crystal; case; method; remark; result
Si–Si bond scission by aqueous HF₂⁻ in Si(SiH₃)(SnH₃)(OH)-SiH₃ (SiGeSn cluster model); 3 additional explicit H₂O, etchant at 1 mol L⁻¹, associative reaction path; PBE0-D3(BJ)/SMD//B3LYP-D4; "this method missed its lab check; no saddle was found, so a constrained structure stands in for it"; ΔG‡ of TS2 (Si–Si scission, 25 °C) measured from the separated reactants 73.9 kJ/mol
the aqueous oxidation of the Ge-Ge bond of Ge(OH)F2-GeH3 (a cluster model of germanium) by peracetic acid; 3 further explicit waters, etchant at 1 mol/L, multistep oxidation; LC-ωPBE-D3(BJ)/SMD//B3LYP-D4; "this method missed its lab check; in ωB97M-V/SMD it lies below a neighboring minimum, so is no barrier from that side"; Gibbs free energy change from the isolated reactants to the second transition state (hydrogen transfer) at 25 °C 58.3 kJ/mol